First-principles data

According to a mean-field microkinetic model on rev-vdW-DF2 (worse than guessing on published processes), thermal ALD of Rh on Rh(111) from RhCp(CO)2, then (CH3)2NNH2 (doses: 10 Pa for 2 s then 100 Pa for 10 s, with 5 s purges) (remark: this model missed its lab check; the model has no sink for the precursor's carbon, so any that stays limits growth; no growth of Rh, with solid C favoured; that may be false, as this functional puts deposition too far uphill; not yet steady) has a net areal density of Rh atoms added per cycle at 100 °C of 0.069 atoms/nm².